Calculated properties

Ag₇Cu₂In₃ [Pm], point defect Sn_In (12-fold site), 1 in 9 by r²SCAN (remark: doubtful: the cells may differ in a second way, such as a distortion that only some of them made, so their differences needn't come from the stated change) => lattice constant a 4.959 Å, lattice constant b 9.340 Å, lattice constant c 5.202 Å, mean distance from the doped site to its 12 nearest neighbours 3.015 Å, change in volume per atom 0.925 %
TlCuSe [P4/nmm], sheet, 1 layer by rev-vdW-DF2 => ionization energy 3.48 eV
As₂BaIrNi [I4̄m2], neutral point defect Va_Ni, 25-atom cell by vdW-DF-C09 => density of states within about 0.4 eV of the Fermi level 0.785 states/eV per atom
Ge₃Y₅ [P6₃/mcm], point defect Sb_Ge, 1 in 12 by GGA-PBEsol => substitution energy -0.39 eV
BrClPb (110) surface [Pnma], 3.9 Å film by GGA-PBEsol => ionization energy 6.79 eV
anti-rutile dititanium nitride, point defect In_Ti, 1 in 16 by r²SCAN => lattice constant a 4.976 Å, lattice constant c 3.044 Å, mean distance from the doped site to its 3 nearest neighbours 2.344 Å, change in volume per atom 2.272 %
K2Pd2CoS4 [Fmmm], (110) surface, 7.9 Å film by r²SCAN => mean distance to the nearest neighbour 2.474 Å, distance between the film's outermost nuclei 6.729 Å, shortest distance between two atoms 2.187 Å
In₂Ta₅Ti [I4/mmm] by PET-OMAD-S (machine-learned potential) => volume 18.2 Å³/atom
FePd3Cu [Cmcm], (001) surface, 7.7 Å film by MACE-MPA-0 (machine-learned potential) => surface energy 1.59 J/m2
Cl₅Cs₂Ni (100) surface [I4mm], 18.0 Å film by vdW-DF2 => largest spin moment on one atom 0.662 μB
NbO₄V (100) surface [Cmm2], 9.9 Å film by GGA-PBEsol => surface energy 0.90 J/m2
Al₂AsInP₂ [P6₃mc] by MGGAC => calculated smallest direct gap 2.157 eV
Y4GeBiSe2 [P2/m], neutral Se interstitial, 32-atom cell by rev-vdW-DF2 => density of states within about 0.4 eV of the Fermi level 0.280 states/eV per atom
Rb2As2SSe3 [P1], Sn substituting for As (site 1 of 2), 1 in 8 by GGA-PBEsol => net spin moment of the cell 1 μB, largest spin moment on one atom 0.160 μB
Pt4In [C2/c], Zn substituting for In, 1 in 6 by r²SCAN => substitution energy 0.39 eV
Ni₂Sc₂Si [C2/c] by vdW-DF3-opt2 => density of states within about 0.2 eV of the Fermi level 0.697 states/eV per atom